When the (001) surface of orthorhombic Ti3Sn (9.4 Å film) is calculated with GGA-PBE (remark: doubtful: it includes the strain energy of another functional's geometry), the surface formation energy is 1.53 J m-2. We ran r2SCAN+D3(BJ) on the (11-20) surface of In2GaAlN4 [P3m1] (6.7 Å film) (remark: doubtful: it includes the strain energy of another functional's geometry) and found that its surface formation energy is 1.65 J m-2. When the (010) surface of MnCoP [No. 62] (6.8 Å film) is calculated with GGA-PBEsol, the surface formation energy is 2.55 J m-2. When the (11-20) surface of SrGaAl2As [No. 156] (4.2 Å film) is calculated with GGA-PBEsol, the surface formation energy is 0.69 J m-2.